Calculated properties

Within DFT-HSE06, a vacancy of O next to a vacancy of O in hexagonal La2O3 (P-3m1) (charge -2, spin 1, on the O site with 6 La at a mean 2.73 Å and the O site with 4 La at a mean 2.39 Å, about Cs symmetry, nucleus: La with 6 O at 2.41 to 3.05 Å, with the most spin) (remark: hardly checked against measurements for such a metal; the orbital term is left out, and may be large; the isotropic part lacks core polarization) is found to have an isotropic hyperfine constant a_iso of ¹³⁹La of 165 MHz and a b(¹³⁹La) (A∥ = a_iso + 2b) of 7.48 MHz.